DFT-PBEsol run on monoclinic AlBGaIn5P8 (space group Pm, No. 6) finished: hole effective mass mh* harmonically averaged over directions = 0.168 mₑ, mixing enthalpy with respect to Pm In5Ga2AlP8 and Pm In5B2AlP8 = 2.937 meV per atom